At the r2SCAN level, the (10-11) surface plane of HfSr4O6 [#167] (outermost layer Sr, subsurface O, from the bulk band edges) shows an ionization potential of 4.42 eV.
According to HSE06, the (001) surface plane of PbSe (lead(II) selenide) [#63] (outermost layer PbSe, subsurface PbSe, from the bulk band edges) has an EA of 3.69 eV. In the lab, PbSe (Fm-3m) shows an electron affinity of 4.2 eV.
According to HSE06, a complex of a vacant S site and a Cl dopant on a S site in molybdenite (molybdenum(IV) sulfide) [#194] has an E_bind for Fermi energy at mid-gap (isolated defects minus complex) of 0.50 eV, an E_bind for Fermi energy at the conduction band edge (isolated defects minus complex) of 0.54 eV and an E_bind for neutral pair from neutral constituents (isolated defects minus complex) of 0.67 eV.
According to r2SCAN with HSE06 band edges, a vacant O site in VTaO5 [#14] (on the 4e position, fractional coordinates 0.01, 0.52, 0.26) (remark: further charges may be stable) has a number of unpaired electrons (q = +2) of 0.00 and a number of unpaired electrons (q = +1) of 1.